Simulation summary

Pb2In2S3Po2 in P-3m1, +2.4% biaxial strain parallel to (0001), zero out-of-plane strain | r²SCAN+rVV10 | mean distance to the nearest neighbour 2.965 Å | shortest distance from Po to its first shell of neighbours 2.934 Å | longest distance from Po to its first shell of neighbours 2.934 Å
K2SnAs2 in Ibam, +1.6% strain along [010], no Poisson relaxation | HSE | mean distance to the nearest neighbour 2.953 Å | shortest distance from K to its first shell of neighbours 3.433 Å | longest distance from K to its first shell of neighbours 4.174 Å